Simulation summary

| Compound | Space group | System | Method | Result |
|---|---|---|---|---|
| MgNiSn | P4/nmm, no. 129 | - | hybrid DFT (HSE06) | calculated VBM–CBM gap 0.00 eV |
| LaSn2Bi | P4/mmm, no. 123 | - | r2SCAN+rVV10 | real part of the dielectric function at 633 nm -13; ε2 at 633 nm 21 |
| RbSbO(OH)4 | P-1 | - | DFT (r2SCAN) | mh* at 26° from [1−11] 14 m0; hole mass 14° off the (010) normal 23 m0; effective mass of holes at 18° to the c-axis 33 m0 |
| CaRhAs2 | Cmcm, no. 63 | - | DFT (r2SCAN) | imaginary part of the interband dielectric function at 0.5 eV 68; imaginary part of the interband dielectric function at 0.75 eV 38; imaginary part of the interband dielectric function at 1 eV 25; imaginary part of the interband dielectric function at 1.25 eV 15; imaginary part of the interband dielectric function at 1.5 eV 13; imaginary part of the interband dielectric function at 2 eV 12 |
| TiFeSi2 | Pbam, no. 55 | - | DFT (r2SCAN) | plasma energy ħω_p 1.40 eV; rms band velocity at the Fermi level 1.42 ×10⁵ m/s; ρλ 38.2 ×10⁻¹⁶ Ω m²; ħω_p,min 1.05 eV; plasma frequency along the direction where it is highest 1.83 eV; ρλ along the most favorable axis 24.6 ×10⁻¹⁶ Ω m² |
| EuVO2(SeO3)2 | P-1, no. 2 | Mössbauer hyperfine parameters of 151Eu | DFT (r2SCAN) | mean isomer shift δ with respect to EuF3 0.6 mm/s |
| Na3Ce2PuS6 | C2/m, no. 12 | - | DFT (r2SCAN) | heat of formation -2.04 eV atom⁻¹ |
| Mg3RhGa | Pmmn, no. 59 | - | DFT (r2SCAN) | Vzz(Rh) 2.90 ×10²¹ V/m²; rhodium electric field gradient (EFG) asymmetry parameter 0.86; Vzz(Ga) -8.80 ×10²¹ V/m²; gallium electric field gradient (EFG) asymmetry parameter 0.83; magnitude of e²qQ/h at the Ga site 36.4 MHz; highest pure quadrupole resonance frequency of gallium 20.2 MHz |